First-principles data

We ran MS1 on Br substituting for Se (site 1 of 6) in a sheet of WMo4S4Se6 (1 in 12) (remark: doubtful) and found that its work function φ is 4.19 eV.

When neutral V_Cl in ordered LiCl0.5Br0.5 (No. 115) (32-atom supercell) is calculated with MGGAC, the net spin magnetic moment per cell is 1.005 μ_B and the maximum site-projected spin moment is 0.006 μ_B.

When the (010) surface plane of GeSiC (No. 8) (6.6 Å thick film) is calculated with optB88-vdW (remark: doubtful: it includes the strain energy of another functional's geometry), the surface formation energy is 1.29 J m-2.

We ran r²SCAN on La2AlSi (No. 26) and found that its cell volume per atom is 27.6 A^3/atom.

We ran GGA-PBEsol on Sc4BiTe2S (No. 47) and found that its mean density of states in a window of roughly ±0.4 eV centred on EF is 0.585 states/eV per atom.

When La2YPt4Ga3 (No. 21) is calculated with r²SCAN (remark: doubtful), the mean density of states in a window of roughly ±0.4 eV centred on EF is 0.617 states/eV per atom.

When the (10-10) surface of Fe3Sn (P63/mmc) (9.3 Å film) is calculated with HSE (remark: doubtful), the work function φ is 4.42 eV.

We ran GGA-PBEsol on NaAgBi2W4O16 (No. 8) and found that its computed band gap Eg is 2.62 eV.

When Zn3Ga2Sn3N8 (No. 81) is calculated with LDA, the bulk modulus B0 is 165 GPa.

We ran HSE on Ge_B (site 2 of 2) in NiB4O7 (No. 63) (doped with 6.25% germanium) and found that its computed energy separation between the highest filled and lowest empty states is 0.546 eV, its net spin magnetic moment per cell is 7 μ_B and its maximum site-projected spin moment is 1.768 μ_B.

We ran HSE on the (100) surface plane of Mn3Pd7 (No. 12) (13.6 Å thick film) (remark: not the ground state) and found that its work function φ is 4.29 eV.

We ran r²SCAN on La2Au4AgGa3 (No. 21) and found that its a-axis lattice constant is 6.378 Å, its unit-cell edge length b is 6.387 Å and its lattice parameter c is 10.47 Å.

When TiTaNi2Al3Si (No. 25) is calculated with r²SCAN, the density is 6.717 g/cm³, the average nearest-neighbour interatomic distance is 2.531 Å, the a-axis lattice constant is 3.402 Å, the unit-cell edge length b is 3.844 Å, the lattice parameter c is 8.607 Å and the mean Al–neighbor distance (12 nearest neighbors) is 2.765 Å.

When La_Ba in monoclinic barium bismuthate (No. 12) (1 in every 6 substituted) is calculated with HSE, the computed energy separation between the highest filled and lowest empty states is 0.000 eV.

When SrLa2Ag2Al7 (No. 12) is calculated with r²SCAN, the a-axis lattice constant is 9.914 Å, the unit-cell edge length b is 5.721 Å and the lattice parameter c is 9.619 Å.

We ran r²SCAN on Ta2W4CN5 (No. 156) and found that its mean density of states in a window of roughly ±0.4 eV centred on EF is 0.329 states/eV per atom.